DFT results

Formula  System  Theory  Remark  Core-level Ru 3d5/2 binding energy (from the Fermi level, calibrated to one measured line) [eV]  Core-level Ru 3d5/2 binding-energy shift (relative to the substrate's own line) [eV]  Initial-state part of the Ru 3d5/2 shift (relative to the substrate's own line) [eV]  Final-state (screening) part of the Ru 3d5/2 shift (relative to the substrate's own line) [eV]
Ru(0001) with one hcp-bound O atom per four top-layer Ru atoms (2×2 periodicity)  surface Ru atom (bonded to O and 9 Ru, and to Zn of the adsorbate; 1.1 Å below the adsorbate-free surface's top heavy atom; one of 3 alike) beside reacted ZnMe2 (split into CH3Zn (on Ru) and CH3 (on Ru)), adsorbate coverage of 0.99 per nm²  r2SCAN ΔSCF on r2SCAN+rVV10 geometries  its lab check passed, but had no case like this; other products may be lower  280.00  0.01  0.08  -0.07